| formula | symmetry | system | method | remark | result |
|---|---|---|---|---|---|
| NbSi2 | P6_222, No. 180 | Pd solute, rich limits from the elemental reference phases or the onset of spontaneous vacancy formation, neglecting secondary compound phases | DFT-r2SCAN | this method missed its lab check | equilibrium activation energy of diffusion by Si vacancies, from its most stable site (Nb-rich) 2.27 eV; equilibrium activation energy of diffusion by Si vacancies, from its most stable site (Si-rich) 3.68 eV |
| TiSi2 | Cmcm | dissolved Ag, rich limits set by the pure elements or spontaneous vacancies, ignoring other compounds | optB86b-vdW on r2SCAN geometries | the same calculation in r2SCAN missed its lab check | equilibrium activation energy of diffusion by Si vacancies, from its most stable site (Ti-rich) 0.84 eV; equilibrium activation energy of diffusion by Si vacancies, from its most stable site (Si-rich) 1.69 eV |